formula & space group & system & lab value & functional & remark & result \\
\hline
triclinic Cu2ZnSnSTe3 & P1 & - & - & PET-OMat-S (machine-learned potential) & - & formation energy -0.27 eV per atom \\
TiSi & Cmmm & (010) surface, 10.3 Å film & - & PBEsol & - & mean distance to the nearest neighbour 2.617 Å; distance between the film's outermost nuclei 8.397 Å; shortest distance between two atoms 2.616 Å \\
tetragonal GeHf3O8 & P-4m2 & neutral hafnium monovacancy (site 2 of 2), 24-atom supercell, referenced to the pure elements & - & WC & doubtful: it includes the strain energy of another functional's geometry & formation energy 16.08 eV \\
orthorhombic BaHfTe3 & Pnma & - & - & PBE & doubtful: the gap is so narrow that the bands may be inverted & electron effective mass 0.14 electron masses \\
monoclinic ordered Ta0.25Nb0.75P & C2 & - & - & PBE & - & volume 16.0 Å³ per atom \\
triclinic ordered Mg0.4Cd0.6Te & P1 & - & - & PBE & - & lattice constant a 4.653 Å; lattice constant b 4.653 Å; lattice constant c 19.14 Å \\
monoclinic ordered GeS0.5Se0.5 & P21/m & isolated sheet, 3-layer slab & - & HSE06@PBE & - & electron affinity 3.35 eV \\
α-trisilicon tetranitride & P31c & neutral silicon monovacancy (site 2 of 2), 28 atoms per supercell & - & PBEsol & doubtful: the moment doesn't fit the electron count, so bands are partly filled on this k-mesh & net spin moment of the cell 1.482 μB; largest spin moment on one atom 0.159 μB \\
H2MnO2 & - & neutral O vacancy in a sheet, 35-atom cell & - & HSE06 & not the ground state & computed widest gap near the Fermi level 1.748 eV; computed gap between filled and empty levels 1.748 eV; net spin moment of the cell 35 μB; largest spin moment on one atom 4.598 μB \\
rutile (titania) & - & (001) surface, thickness t = 4.4 Å & bulk TiO2 (rutile, P42/mnm): smallest direct gap 3.2 eV & HSE06 & - & computed smallest direct gap 3.083 eV \\
θ-tantalum mononitride & P-6m2 & (11-20) surface, thickness t = 4.4 Å & - & PET-OMat-S (machine-learned potential) & - & surface energy 2.59 J/m² \\
WGe2 & I4/mmm & - & - & PBE & - & density of states within about 0.2 eV of the Fermi level 0.299 states/eV per atom; mean Fermi velocity 4.578 10⁵ m/s \\
orthorhombic K3Cl2Br & Immm & (001) surface, thickness t = 13.8 Å & - & PBE & - & ionization energy 5.64 eV \\
rhombohedral ordered AlAs0.5Sb0.5 & R3m & (11-20) surface, thickness t = 4.2 Å & - & LAK & - & electron affinity 3.53 eV \\
orthorhombic ordered Zr0.5Ti0.5N & Cmmm & neutral zirconium monovacancy (site 1 of 2), 32 atoms per supercell & - & r2SCAN & - & density of states within about 0.4 eV of the Fermi level 0.361 states/eV per atom \\
orthorhombic SnSi3GeC5 & C2221 & - & - & r2SCAN & - & volume 11.7 Å³ per atom \\